r²SCAN on r²SCAN+rVV10 geometries run on hydroxylated m-HfO2(-111) slab with 2.3 singly coordinated and 2.3 bridge-bonded OH groups per nm² of surface, surface O atom (bonded to H and 2 Hf; 0.3 Å below the adsorbate-free surface's top heavy atom) beside intact adsorbed O3, coverage 0.76 per nm² finished: ground-state q_Bader(O) = -1.30 e, atoms-in-molecules (AIM) charge on O with the core vacancy present and its charge counted = -0.81 e
rev-vdW-DF2 run on TaSi2 (10-12) (No. 181), outer planes as cut: Si/Si2/Si/TaSi at depths of 0.0/0.5/0.9/1.3 Å (remark: not checked against measurements) finished: electron work function = 5.09 eV [experimental value: TaSi2 (P6222): work function 4.71 eV (298 K)]
r²SCAN run on amorphous InGaZnO_x (In/Ga/Zn molar ratio 5/1/3), O atom (bonded to 3 In and 1 Zn; 2.40 Å from the defect) at an O vacancy (charge +2; the missing O was bonded to 3 In; nearest metals In at 2.3 Å, In at 2.6 Å, In at 2.6 Å, Zn at 2.9 Å and In at 2.9 Å) (remark: not checked against measurements; a learned potential made the glass; without the cell's charged background, about 0.2 eV higher per unit of positive charge; with the core hole its sign may differ) finished: initial-state O 1s core-level binding energy shift relative to the O average in the defect-free film = 0.27 eV, initial-state O 1s core-level binding energy shift relative to the same atom in the defect-free structure = 0.59 eV
rev-vdW-DF2//r²SCAN+rVV10 run on H-terminated Ge(110), reaction H* + H* → H2(g) (recombinative desorption) at two bonded surface atoms (Ge-H and Ge-H), 1.36 nm² cell (remark: not checked against measurements) finished: ΔE_rxn (separated products) = 0.95 eV, ΔE(ads. products), pre-desorption reaction energy = 0.90 eV, E_des of the gaseous product = 0.05 eV
PBE0-D3(BJ)//ωB97X-D3(BJ) run on dissociation of gaseous Ge(OH) into Ge and OH (remark: not checked against measurements; an atom's spin-orbit lowering may be too small) finished: BDE(0 K) = 4.14 eV
r²SCAN+rVV10 run on H-covered GaN(0001)-2×2 with N adatoms, reaction SiH4(g) + H* → SiH3* + H2(g) (exchange with a surface group; the molecule's Si atom gives one of its own H atoms to the leaving group, and takes the surface's) at a surface N adatom, 1.05 nm² cell finished: zero-point correction to E_ads before reaction = 0.02 eV, ZPE(separated products) − ZPE(separated reactants) = -0.16 eV
PBE0-D3(BJ)/SMD//B3LYP-D4 with 12 explicit outer waters run on aqueous conversion of [WO2(OH)2(H2O)2] and C4H6O6 into [WO(C4H4O6)(OH)2(H2O)] with elimination of 2 H2O, ligand, in any protonation state: L-tartrate (remark: not checked against measurements, and ωB97M-V/SMD's mean absolute error on binding constants is 1.8 log units) finished: log K_eq at 25 °C = 4.0
PBE0-D3(BJ)//ωB97X-D3(BJ) run on gas-phase ion-pair dissociation e⁻ + BBrI2 → BI2⁺ + Br⁻ + e⁻ (remark: not checked against measurements) finished: 0 K thermochemical threshold energy = 7.76 eV
HSE run on polar o-HfO2 with 18.8% of the cations replaced by Sb and 4.69% of the O sites left vacant as compensation, stress-free, one quasi-random Hf26Sb6O61 cell (remark: not checked against measurements) finished: bulk modulus (Voigt–Reuss–Hill average) = 146 GPa, G_H = 80 GPa
LAK on r²SCAN geometries run on In-Zn-O in the amorphous phase (In:Zn at. ratio 1:3), O atom (bonded to 3 In and 1 Zn; 3.42 Å from the defect) at an O vacancy holding one H (charge +1; as H on metal; the missing O was bonded to 2 In and 2 Zn; nearest metals Zn at 1.8 Å, In at 2.2 Å, In at 2.4 Å, Zn at 2.6 Å and Zn at 3.0 Å) (remark: such values missed their lab check; a learned potential made the glass) finished: ¹⁷O QCC (C_Q) = 1.69 MHz
LDA run on wurtzite Al0.67Sc0.33N with La on 8.33% of the cation sites, (0001) film at 0% biaxial strain, one quasi-random Al28Sc16La4N48 cell, single domain (remark: not checked against measurements) finished: stiffness tensor element c11 = 252 GPa, stiffness tensor element c12 = 143 GPa, stiffness tensor element c13 = 128 GPa, stiffness tensor element c33 = 203 GPa, stiffness tensor element c44 = 79 GPa
GGA-PBEsol run on cation-codoped polar orthorhombic Hf0.5Zr0.5O2 containing In (3.12% of cation sites) and Ta (3.12% of cation sites), stress-free, one quasi-random Hf15Zr15InTaO64 cell, single domain, axis 1 the long one and 3 along the polarization as counted from fluorite (remark: not checked against measurements) finished: stiffness tensor element c44 = 85 GPa, stiffness tensor element c55 = 86 GPa, stiffness tensor element c66 = 125 GPa
r²SCAN+rVV10 run on gadolinium-doped wurtzite AlN (16.7% of cation sites), (0001) film at +2% biaxial strain, one quasi-random Al40Gd8N48 cell, uniform polarization reversal through the layered hexagonal structure (remark: this method missed its lab check; real films switch at far lower fields) finished: forward-switching intrinsic E_c, from the steepest gradient of the energy–polarization path = 27.4 MV/cm, ideal coercive field from the steepest point of the switching energy profile, backward = 26.9 MV/cm
r²SCAN run on oxygen vacancy complexed with SH in the vicinity of the SiO2/InGaZnO4 interface (both amorphous, model 2), 0.5 Å into the amorphous InGaZnO4 from interface 1 (remark: one site in one model; the passivant doesn't stay bonded at the defect; this method missed its lab check) finished: bond length O-H (q = +1) = 0.970 angstrom, oxygen–hydrogen harmonic stretching wavenumber, charge state +1 = 3681 1/cm, O-H stretch wavenumber with anharmonic correction, charge +1 = 3500 1/cm, harmonic O-D stretch wavenumber at charge state +1 = 2680 1/cm, O-D stretch frequency including anharmonicity, defect charge +1 = 2583 1/cm
r²SCAN run on amorphous Ga-Zn oxide (Ga:Zn = 5:1), O atom (of a hydroxyl; neighbours Ga at 1.86 Å (which has 4 O), Ga at 1.90 Å (5 O); H at 0.983 Å; 0.98 Å from the defect) at interstitial H (charge +1; as a hydroxyl; nearest metals Ga at 2.4 Å, Ga at 2.6 Å, Ga at 2.6 Å, Ga at 2.8 Å and Ga at 3.4 Å) (remark: such values missed their lab check; a learned potential made the glass; includes a lasting rearrangement of the glass) finished: ¹⁷O QCC (C_Q) = 7.90 MHz, EFG asymmetry parameter η = 0.49
B2GP-PLYP-D3(BJ)//ωB97X-D3(BJ) run on gas-phase dissociative electron attachment e⁻ + Et2O → CH3CH2OCH2 + CH3⁻, parent molecule: diethyl ether (remark: not checked against measurements) finished: 0 K thermochemical threshold energy = 3.61 eV